DFT results

Crystal	System	Functional	Remark	Internal C-C bond length of the adsorbate [Å]	Longest Co-Cl bond length in the adsorbate [Å]
Co(tmeda)Cl2 adsorbed on Si-terminated CoSi2(111) precovered with 6.1 Co per nm²	1.49 nm² cell, tmeda: tetramethylethylenediamine	rev-vdW-DF2	an adsorbed state may be short-lived	1.51	2.60